Crystal & Space group & System & Functional & Remark & Result \\
\hline
Zr$_{3}$Nb$_{3}$C$_{2}$N$_{4}$ & P4mm & lead substituting for niobium (Pb$_{\mathrm{Nb}}$) (site 1 of 3), sublattice concentration 1/12 & PBEsol & doubtful & ΔE$_{sub}$ 5.84 eV \\
HgZn$_{2}$SSe$_{2}$ (010) & Imm2 & film 8.1 angstroms in thickness & r²SCAN & - & calculated direct gap E$_{g}$,dir 1.384 eV \\
ruthenium nickel silicide RuNiSi & - & (001)-oriented slab, roughly 10 angstroms thick, using the ordered phase's crystallographic axes & mBEEF & - & DOS within ~0.2 eV of E$_{F}$ 0.864 states/eV per atom \\
Ir-Rh compound IrRh & Pmmn & - & rev-vdW-DF2 & - & DOS within ~0.2 eV of E$_{F}$ 1.106 states/eV per atom \\